Al5P3Sb2 (100) surface (Imm2, no. 44), slab thickness = 6.1 Å | HISS | electron affinity χ: 4.94 eV
SrNiO3 (P63mc), (10-10) surface, 13.9 Å film | SOGGA | electron affinity χ: 2.88 eV